{"compound": "Sb2Te5", "space_group": "C2/m", "system": "sheet, 1 layer", "method": "MACE-MPA-0+D3(BJ) (machine-learned potential)", "cleavage energy [J/m2]": 0.48}
{"compound": "Ge6Si5C", "space_group": "Pmm2", "system": "Al substitutional on Si (Al(Si)) (site 2 of 5), 1 in every 20 substituted", "method": "DFT (PBEsol)", "DOS within ~0.4 eV of E_F [states/eV per atom]": 0.110}
{"compound": "AgCuAl3 (11-20) surface", "space_group": "P-3m1", "system": "slab thickness = 8.4 Å", "method": "HSE06 hybrid DFT", "vacuum work function [eV]": 4.46}
{"compound": "BaRh2In (10-10) surface", "space_group": "P63/mmc", "system": "slab thickness = 8.0 Å", "method": "BEEF-vdW", "vacuum work function [eV]": 3.37}